{"compound": "L12-ordered Pd3Co (111) surface", "system": "8.9 Å slab", "method": "PBE", "average distance from each atom to its closest neighbor [Å]": 2.641, "distance between the top and bottom atomic planes of the slab [Å]": 6.731, "smallest interatomic separation [Å]": 2.620}
{"compound": "orthorhombic PbSi2Ge3 (010) surface", "space_group": "Imm2, no. 44", "system": "6.1 Å slab", "method": "PBEsol", "average distance from each atom to its closest neighbor [Å]": 2.474, "distance between the top and bottom atomic planes of the slab [Å]": 5.129, "smallest interatomic separation [Å]": 2.369}
{"compound": "monoclinic intermetallic Li4Mg (100) surface", "space_group": "C2/m, no. 12", "system": "6.8 Å slab", "method": "PBEsol", "average distance from each atom to its closest neighbor [Å]": 2.883, "distance between the top and bottom atomic planes of the slab [Å]": 5.376, "smallest interatomic separation [Å]": 2.851}
{"compound": "monoclinic hafnium titanium selenide HfTiSe4", "space_group": "C2/m, no. 12", "system": "2D sheet, 3-layer", "method": "PBE+D3(BJ)", "average distance from each atom to its closest neighbor [Å]": 2.583, "thickness t measured between outermost atomic centres [Å]": 15.22, "average layer spacing d_avg [Å]": 6.008}
{"compound": "Ni3GeSi2", "space_group": "Pmmn", "system": "(001) surface, 9.5 Å film", "method": "PBE", "average distance from each atom to its closest neighbor [Å]": 2.322, "distance between the top and bottom atomic planes of the slab [Å]": 7.753, "smallest interatomic separation [Å]": 2.264}
{"compound": "rhombohedral intermetallic NiFe (10-10) surface", "space_group": "R-3m, no. 166", "system": "5.7 Å slab", "method": "PBEsol", "average distance from each atom to its closest neighbor [Å]": 2.411, "distance between the top and bottom atomic planes of the slab [Å]": 4.825, "smallest interatomic separation [Å]": 2.392}
{"compound": "cubic MnS (manganese(II) sulfide)", "space_group": "Fm-3m, no. 225", "system": "(110) slab, 6.8 Å slab", "method": "LDA", "average distance from each atom to its closest neighbor [Å]": 2.300, "distance between the top and bottom atomic planes of the slab [Å]": 5.002, "smallest interatomic separation [Å]": 2.261}
{"compound": "orthorhombic intermetallic CuAl4 (001) surface", "space_group": "Immm, no. 71", "system": "21.1 Å slab", "method": "PBEsol", "average distance from each atom to its closest neighbor [Å]": 2.698, "distance between the top and bottom atomic planes of the slab [Å]": 19.26, "smallest interatomic separation [Å]": 2.651}
{"compound": "B1 sodium fluoride (001) surface", "system": "9.0 Å slab", "method": "LDA", "average distance from each atom to its closest neighbor [Å]": 2.245, "distance between the top and bottom atomic planes of the slab [Å]": 6.764, "smallest interatomic separation [Å]": 2.242}
{"compound": "tetragonal Ge2CO2", "space_group": "I-4m2, no. 119", "system": "2D sheet, 1 monolayer", "method": "r2SCAN+D3(BJ)", "average distance from each atom to its closest neighbor [Å]": 1.830, "thickness t measured between outermost atomic centres [Å]": 4.144, "a-axis lattice constant [Å]": 3.100}
{"compound": "Ga3AlN4", "space_group": "Cm", "system": "(010) surface, 8.0 Å film", "method": "PBE", "average distance from each atom to its closest neighbor [Å]": 1.889, "distance between the top and bottom atomic planes of the slab [Å]": 6.510, "smallest interatomic separation [Å]": 1.800}
{"compound": "tetragonal barium cobalt arsenide BaCo2As2 (101) surface", "space_group": "I4/mmm, no. 139", "system": "7.3 Å slab", "method": "PBEsol", "average distance from each atom to its closest neighbor [Å]": 2.450, "distance between the top and bottom atomic planes of the slab [Å]": 6.231, "smallest interatomic separation [Å]": 2.222}